{"formula": "AlBAs₂", "sg": "Cmm2", "xc": "DFT (LDA)", "remark": "doubtful: it includes the strain energy of another functional's geometry", "formation energy [eV per atom]": 0.45}
{"formula": "rock-salt zinc telluride", "xc": "DFT (r2SCAN)", "remark": "doubtful: it includes the strain energy of another functional's geometry", "formation energy [eV per atom]": -0.22, "measured": "ZnTe (F-43m): formation enthalpy -28.1 kcal/mol, or -0.609 eV/atom (298 K)"}
{"formula": "RuNbO4", "sg": "Cmmm", "xc": "MACE-MPA-0 (machine-learned potential)", "formation energy [eV per atom]": -1.91}
{"formula": "SnFe₂BaO₆", "sg": "P4/mmm", "case": "at 1.5 GPa", "xc": "DFT (PBE)", "net magnetic moment [μB per atom]": 0.69}
{"formula": "AlGaIn₂N₄", "sg": "I-42m", "xc": "DFT (PBE)", "formation energy [eV per atom]": -0.36}
{"formula": "ScGaN2", "sg": "R-3m", "xc": "PET-OMAD-S+D3(BJ) (machine-learned potential)", "shear modulus (Hill average) [GPa]": 108.7, "Young's modulus (Hill average) [GPa]": 280.7, "elastic constant C11 [GPa]": 435.5, "elastic constant C12 [GPa]": 147.0, "elastic constant C13 [GPa]": 110.9, "elastic constant C33 [GPa]": 411.3}
{"formula": "MgCaLi₂P₂O₈", "sg": "P-3", "xc": "SevenNet-0 (machine-learned potential)", "remark": "without LO-TO splitting", "highest zone-center phonon frequency [cm⁻¹]": 1072}
{"formula": "PtSn₂VS₈", "case": "ultrathin sheet, biaxial strain ε∥ = -1.6%", "xc": "hybrid DFT (HSE06)", "net magnetic moment [μB per atom]": 0.08}
{"formula": "CdI2", "case": "sheet", "xc": "HSE06@PBE", "calculated smallest direct gap [eV]": 3.540}
{"formula": "SrCaTi2O6", "sg": "Fm-3m", "xc": "DFT (PBE)", "density [g/cm³]": 4.417, "mean distance to the nearest neighbour [Å]": 2.120, "lattice constant a [Å]": 7.832, "mean distance from the Ca site to its 12 nearest neighbours [Å]": 2.769}
{"formula": "Hf2SC MAX phase", "sg": "P63/mmc", "xc": "DFT (PBEsol)", "density of states within about 0.2 eV of the Fermi level [states/eV per atom]": 0.172}
{"formula": "Sn2PbSi5", "sg": "Pm", "xc": "DFT (PBE)", "density [g/cm³]": 4.623, "mean distance to the nearest neighbour [Å]": 2.466, "lattice constant a [Å]": 5.973, "lattice constant b [Å]": 4.200, "lattice constant c [Å]": 8.377, "β of the conventional cell [°]": 90.30}